Calculated properties

PBE predicts that orthorhombic PtPdGeSi (space group Pmn2<sub>1</sub>, orthorhombic) (+2% uniaxial strain along [001], other dimensions held) has a density of states within about 0.2 eV of the Fermi level of 0.260 states/eV per atom, an energy relative to the unstrained cell of 3.941 meV/atom and a uniaxial stress, positive in tension of 4.002 GPa.
PBE predicts that Heusler Co2MnGa (space group Fm-3m) (at 4 GPa) has a magnetic moment of 1.02 μB per atom. Measurements on Co2MnGa (cubic Heusler, Fm-3m) at ambient pressure find a saturation moment per atom of 1.01 μB.